Computed values

We ran r2SCAN+rVV10 on Sr_Zn in ordered Mg0.5Zn0.5Se (P-4m2, tetragonal) (chemically ordered alloy) and found that its QTAIM charge of the Sr atom with the defect in the 0 charge state is 1.50 e.
We ran r2SCAN meta-GGA on Sr_Al in ordered In0.125Al0.875N (Cm, monoclinic) (ordered alloy, Wyckoff position 2a, coordinated by 4 N at an average distance of 1.91 Å) (remark: this charge state isn't settled) and found that its QTAIM charge of the Sr atom with the defect in the +1 charge state is 1.45 e.